DFT results

[HSE06 at r2SCAN's lattice] alpha-quartz SiO2 (P3221), P on Si's site next to interstitial H, charge 0, C1 symmetry: P–H bond length at the defect = 1.402 Å
[r2SCAN+rVV10] clean Rh(111) surface, P atom (in HP; bonded to H, and to 3 Rh of the surface) of reacted PH3 (split into HP (on Rh) and 2 × H (on Rh)), θ = 1.01 nm⁻² (remark: other products may be lower): P-H bond distance = 1.42 Å, distance from adsorbate P to the bonded surface Rh atom = 2.20 Å, height above the topmost non-hydrogen atom of the adsorbate-free surface = 1.6 Å